First-principles data

Crystal, Space group, System, Theory, Result
zinc(II) oxide, -, Cl on the O site paired with S on the O site, HSE06, net spin magnetic moment ms at defect charge +1 0 μB
Bi2SnSe4, R-3m, -, r²SCAN+rVV10, electron affinity (EA) of a single layer 4.94 eV; monolayer thickness t (top to bottom atomic plane) 10.50 Å; monolayer strain on release from the crystal -0.3 %; basal spacing of the crystal 13.23 Å; distance of closest approach between atoms of different layers 3.67 Å